Simulation summary

## Ru₂NiCuAl₆ (Amm2, #38)
HSE results
average DOS within approximately ±0.2 eV of the Fermi level: 0.292 states/eV per atom

## LiPd2Sb (Fm-3m)
mBEEF results
average DOS within approximately ±0.2 eV of the Fermi level: 0.376 states/eV per atom
avg. Fermi velocity vF: 8.683 10⁵ m/s

## PbSnHg₂Se₄ (R3m, #160)
GGA-PBEsol results
average DOS within approximately ±0.2 eV of the Fermi level: 0.203 states/eV per atom

## Mg₃La₃NiPd₂ (P6̄2m, #189), +2% (101̄0) biaxial strain
HSE results
average DOS within approximately ±0.2 eV of the Fermi level: 0.593 states/eV per atom
strain energy: 3.418 meV per atom
mean biaxial stress (tension positive): 1.145 GPa

## TiNi₃ (Pmmn, #59)
vdW-DF-cx results
average DOS within approximately ±0.2 eV of the Fermi level: 0.499 states/eV per atom

## Ti₄MnCu₃ (P4/mmm, #123)
r²SCAN+rVV10 results
average DOS within approximately ±0.2 eV of the Fermi level: 0.703 states/eV per atom
spin polarization around the Fermi energy: 3.31 %
largest atomic spin magnetic moment: 0.815 μ_B

## LaZnGa3 (I-4m2), +3.6% shear strain between [100] and [001]
AM05 results
average DOS within approximately ±0.2 eV of the Fermi level: 0.265 states/eV per atom

## Zn₂SnGeAsSb₃ (P1, #1), at 0.5 GPa
GGA-PBEsol results
average DOS within approximately ±0.2 eV of the Fermi level: 0.029 states/eV per atom

## Mg₂RhAl₃ (R3̄m, #166), at 15 GPa
HSE03 results
average DOS within approximately ±0.2 eV of the Fermi level: 0.263 states/eV per atom

## CoNi₅Si₃ (I4̄m2, #119)
HSE results
average DOS within approximately ±0.2 eV of the Fermi level: 0.217 states/eV per atom

## D023 Pd₃In, -1.5% (110) biaxial strain
r²SCAN results
average DOS within approximately ±0.2 eV of the Fermi level: 0.340 states/eV per atom
strain energy: 4.829 meV per atom
mean biaxial stress (tension positive): -3.202 GPa

## Ti₃Mo₃CN₂ (P31m, #157)
BEEF-vdW results
average DOS within approximately ±0.2 eV of the Fermi level: 0.407 states/eV per atom

## FePt₄Zn (P4/mmm, #123)
SCAN+rVV10 results
average DOS within approximately ±0.2 eV of the Fermi level: 0.492 states/eV per atom
spin polarization around the Fermi energy: -26.93 %
largest atomic spin magnetic moment: 3.269 μ_B

## CoFe₂ (Cmcm, #63)
PBEsol+SOC results
remark: doubtful
average DOS within approximately ±0.2 eV of the Fermi level: 1.752 states/eV per atom
largest atomic spin magnetic moment: 1.225 μ_B
highest atom-resolved orbital moment mL in absolute value: 0.034 μ_B

## In₃B₂SbAs₄ (Imm2, #44)
TM results
average DOS within approximately ±0.2 eV of the Fermi level: 0.129 states/eV per atom

## V₃CP (Cmcm, #63), +0.5% (001) biaxial strain
r²SCAN results
average DOS within approximately ±0.2 eV of the Fermi level: 0.692 states/eV per atom
strain energy: 0.616 meV per atom
mean biaxial stress (tension positive): 1.712 GPa

## Ni₃Cu₃Sn₂ (Pmmm, #47)
WC results
average DOS within approximately ±0.2 eV of the Fermi level: 0.546 states/eV per atom

## Ta₆PtAl₂ (P6̄2m, #189)
GGA-PBEsol results
average DOS within approximately ±0.2 eV of the Fermi level: 0.508 states/eV per atom

## URuGa₅ (P4/mmm, #123)
PBEsol+SOC results
remark: not the ground state
average DOS within approximately ±0.2 eV of the Fermi level: 0.882 states/eV per atom
largest atomic spin magnetic moment: 0.925 μ_B
highest atom-resolved orbital moment mL in absolute value: 1.009 μ_B

## FeAuSb4 (P2/m)
HSE results
average DOS within approximately ±0.2 eV of the Fermi level: 0.230 states/eV per atom

## TaWCo₆ (Pmm2, #25), +2% (001) biaxial strain
r²SCAN results
average DOS within approximately ±0.2 eV of the Fermi level: 0.829 states/eV per atom
spin polarization around the Fermi energy: -32.93 %
largest atomic spin magnetic moment: 1.234 μ_B

## VFe₃ (Pm3̄m, #221)
GGA-PBEsol results
remark: doubtful
average DOS within approximately ±0.2 eV of the Fermi level: 0.966 states/eV per atom
avg. Fermi velocity vF: 3.654 10⁵ m/s
spin polarization around the Fermi energy: -34.63 %
GH: 106.9 GPa
E_VRH: 279.9 GPa
C11: 316.8 GPa

## V₂Cu (Fmmm, #69), biaxially strained by +2.4% in the (001) plane, cell otherwise fixed
GGA-PBEsol results
remark: doubtful: the k-mesh, or the interpolation on it, may be too coarse
average DOS within approximately ±0.2 eV of the Fermi level: 0.873 states/eV per atom

## Zr₄Pd₅In (P4/mmm, #123), ε_[110] = -1%, uniaxial
vdW-DF2 results
average DOS within approximately ±0.2 eV of the Fermi level: 1.066 states/eV per atom

## TiOCl (Pmmn, #59), ε_[010] = -0.75%, uniaxial
rev-vdW-DF2 results
remark: doubtful: the average over energy may be far from the value at the Fermi level itself, and can even change the other way
average DOS within approximately ±0.2 eV of the Fermi level: 0.514 states/eV per atom

## VCu (Pm3̄m, #221)
rev-vdW-DF2+SOC results
average DOS within approximately ±0.2 eV of the Fermi level: 1.042 states/eV per atom

## TiNiGeSi (Pmn2₁, #31)
optPBE-vdW results
average DOS within approximately ±0.2 eV of the Fermi level: 0.374 states/eV per atom

## Co3AgCu4 (Cm)
r²SCAN results
average DOS within approximately ±0.2 eV of the Fermi level: 0.507 states/eV per atom
spin polarization around the Fermi energy: -44.49 %
largest atomic spin magnetic moment: 1.953 μ_B

## CoPt₃Ni₄ (P4/mmm, #123)
GGA-PBEsol results
average DOS within approximately ±0.2 eV of the Fermi level: 1.394 states/eV per atom
spin polarization around the Fermi energy: -59.26 %
largest atomic spin magnetic moment: 1.893 μ_B

## Nb₃CrAl₂Si₂ (P3m1, #156)
HSE results
average DOS within approximately ±0.2 eV of the Fermi level: 0.466 states/eV per atom

## Ca2Au3As4 (P4mm)
HSE results
average DOS within approximately ±0.2 eV of the Fermi level: 0.299 states/eV per atom

## PtAuPb₂ (R3̄m, #166)
GGA-PBEsol results
average DOS within approximately ±0.2 eV of the Fermi level: 0.431 states/eV per atom
avg. Fermi velocity vF: 10.44 10⁵ m/s
ΔE relative to P3̄m1: 136.3 meV per atom